Q: What does HSE give for monoclinic InAl2B2As5 (#5) (Cm-type order, 53% pairs of dissimilar atoms)?
A: The total energy with respect to the Cm configuration with 37% unlike-atom pairs is -7.412 meV atom⁻¹.